Calculations on interstitial F in amorphous InGaZnO4 of low density (4.75 g/cm³) (charge -1, as a fluoride ion, with F bonded to In at 2.09 Å, In at 2.26 Å) with r2SCAN meta-GGA (remark: a learned potential made the glass) yield a wavenumber of the highest harmonic normal mode of the defect in a frozen host of 394 cm-1 and a Bader charge q_Bader of that F of -0.78 e.